ordered Cs<sub>0.5</sub>Rb<sub>0.5</sub>AuTeSe<sub>2</sub> (C2)
functional: r2SCAN
remark: without LO-TO splitting
ω<sub>max</sub>(Γ): 231 cm^-1